Within rev-vdW-DF2//r2SCAN+rVV10, the reaction Ga* + F* + HCl(g) → GaCl* + HF(g) at a top Ga atom (originally bonded to 3 F and 2 O) on fluorinated β-Ga2O3(010), with 11.6 F per nm² (1.37 nm² cell) (remark: not checked against measurements; the surface is metastable, as it has a lower form) is found to have a reaction energy of the ligand's uptake of -0.39 eV.
The reaction HfCl3* + F* + SiCl4(g) → HfCl4* + SiFCl3(g) at a top Hf atom (originally bonded to already come out onto the surface, 6.3 Å from its site, and has 6 F) on m-HfO2(-111) fluorinated to 18.3 F per nm² (in a rebuilt form of the surface, 1.31 nm² cell) was studied in RPBE//r2SCAN+rVV10 (remark: not checked against measurements; a state may be metastable; includes a rearrangement of the surface; the surface has many rebuilt forms, and lower ones may exist; the surface is metastable, as it has a lower form), where its reaction energy of the ligand's uptake equals 0.92 eV.
The reaction Hf* + THF(g) → Hf(THF)* at a top Hf atom (originally bonded to 4 O and 3 Cl) on chlorinated monoclinic HfO2(-111) surface at a Cl coverage of 9.2 nm⁻² (1.31 nm² cell) was studied in ωB97M-V//r2SCAN+rVV10 (remark: not checked against measurements; includes the strain of a crowded layer; may include a rearrangement of the surface), where its reaction energy of the ligand's uptake equals -1.36 eV.
The reaction Zn* + F* + Hhfac(g) → Zn(hfac)* + HF(g) at the added Zn atom (originally bonded to 5 F) on ZnF2(110) with one added ZnF2 unit (1.65 nm² cell) was studied in ωB97M-V//r2SCAN+rVV10 (remark: not checked against measurements), where its reaction energy of the ligand's uptake equals -0.93 eV.
Within RPBE//r2SCAN+rVV10, the reaction Al(NMe2)* + F* + Ga(NMe2)3(g) → Al(NMe2)2* + GaF(NMe2)2(g) at the added Al atom (originally bonded to 5 F) on α-AlF3(01-12) with one added AlF3 unit (1.92 nm² cell) (remark: not checked against measurements) is found to have a reaction energy of the ligand's uptake of 0.56 eV.
Within ωB97M-V//r2SCAN+rVV10, the reaction Hf* + F* + HBr(g) → HfBr* + HF(g) at the added Hf atom (originally bonded to 6 F) on HfF4(100) with one added HfF4 unit (1.52 nm² cell) (remark: not checked against measurements) is found to have a reaction energy of the ligand's uptake of 0.25 eV.
Within r2SCAN+rVV10, the reaction SnCl2* + F* + HCl(g) → SnCl3* + HF(g) at a top Sn atom (originally bonded to 5 O and 1 F) on fluorinated rutile SnO2(110), with 9.3 F per nm² (1.29 nm² cell) (remark: not checked against measurements; a state may be metastable; sensitive to the slab's thickness) is found to have a reaction energy of the ligand's uptake of -0.05 eV.
The reaction Ag(PMe3)* + PMe3(g) → Ag(PMe3)2* at a top Ag atom (originally bonded to 4 Cl) on AgCl surface with (100) orientation (1.81 nm² cell) was studied in r2SCAN+rVV10 (remark: not checked against measurements; a state is an ion pair, not a neutral adsorbed molecule; a state may be metastable; the whole slab distorted, so it may not be the real surface), where its reaction energy of the ligand's uptake equals -0.82 eV.
The reaction Sn(hfac)2* + F* + Hhfac(g) → Sn(hfac)3* + HF(g) at a top Sn atom (originally bonded to 6 F) on SnF4(001) (1.65 nm² cell) was studied in RPBE//r2SCAN+rVV10 (remark: not checked against measurements; a state may be metastable; crowded by its periodic images), where its reaction energy of the ligand's uptake equals 1.21 eV.
The reaction In* + F* + SiI4(g) → InI* + SiFI3(g) at a top In atom (originally bonded to 6 F) on InF3(01-12) (1.17 nm² cell) was studied in ωB97M-V//r2SCAN+rVV10 (remark: not checked against measurements), where its reaction energy of the ligand's uptake equals -1.17 eV.
Within rev-vdW-DF2//r2SCAN+rVV10, the reaction Li* + NMe3(g) → Li(NMe3)* at a top Li atom (originally bonded to 5 F) on LiF surface with (100) orientation (1.18 nm² cell) (remark: not checked against measurements) is found to have a reaction energy of the ligand's uptake of -0.48 eV.
Within RPBE//r2SCAN+rVV10, the reaction Zn* + Cl* + Hacac(g) → Zn(acac)* + HCl(g) at a top Zn atom (originally bonded to 4 Cl) on (100) surface of δ-ZnCl2 (1.82 nm² cell) (remark: not checked against measurements) is found to have a reaction energy of the ligand's uptake of 1.03 eV.